First-principles data

LaCoGe3 (I4mm), indium dopant on a germanium site (In_Ge) (5-fold site), sublattice concentration 1/15 / SG4 / DOS within ~0.4 eV of E_F: 0.409 states/eV per atom
NbWSe2Te2 (Cm), bismuth dopant on a selenium site (Bi_Se) (site 1 of 4), x_Bi = 25% / r2SCAN (remark: doubtful: the average over energy may be far from the value at the Fermi level itself, and can even change the other way) / DOS within ~0.4 eV of E_F: 0.579 states/eV per atom
ordered TiIn0.5Ga0.5 (P4/mmm) / PBEsol / DOS within ~0.4 eV of E_F: 0.749 states/eV per atom
Cr5Rh (P4/mmm), Mo substituting for Cr (13-fold site), 1 in 20 / r2SCAN (remark: doubtful) / DOS within ~0.4 eV of E_F: 0.606 states/eV per atom / spin polarisation of the electronic states near the Fermi level: 65.64 % / total spin moment per cell: 12.45 μ_B / maximum atom-resolved spin moment: 2.908 μ_B
Pd3Te2 (Cmcm), platinum dopant on a palladium site (Pt_Pd) (9-fold site), x_Pt = 5.56% / r2SCAN / DOS within ~0.4 eV of E_F: 0.527 states/eV per atom
ScHf5N5 (P-1) / HSE06 / DOS within ~0.4 eV of E_F: 0.260 states/eV per atom
TiCu2Al (P4mm), neutral aluminum monovacancy (V_Al) (site 1 of 3), supercell size: 48 atoms / r2SCAN / DOS within ~0.4 eV of E_F: 0.449 states/eV per atom
Pd13Pt2Au18 (C2), distant dopant pair / HSE06 / DOS within ~0.4 eV of E_F: 0.410 states/eV per atom
Ba2As (I4/mmm), phosphorus dopant on an arsenic site (P_As), sublattice concentration 1/10 / PBEsol / DOS within ~0.4 eV of E_F: 0.639 states/eV per atom
CrCo2Ge Heusler alloy / SCAN+rVV10 / DOS within ~0.4 eV of E_F: 0.449 states/eV per atom / spin polarisation of the electronic states near the Fermi level: 86.35 % / maximum atom-resolved spin moment: 2.206 μ_B
YZrBi (I4/mmm), antimony dopant on a bismuth site (Sb_Bi), sublattice concentration 1/10 / r2SCAN+rVV10 / DOS within ~0.4 eV of E_F: 0.905 states/eV per atom
AuBe5-type UPt5, gold dopant on a platinum site (Au_Pt) (6-fold site), x_Au = 20% / HSE06 / DOS within ~0.4 eV of E_F: 0.363 states/eV per atom / spin polarisation of the electronic states near the Fermi level: 2.30 % / total spin moment per cell: 2.027 μ_B / maximum atom-resolved spin moment: 1.971 μ_B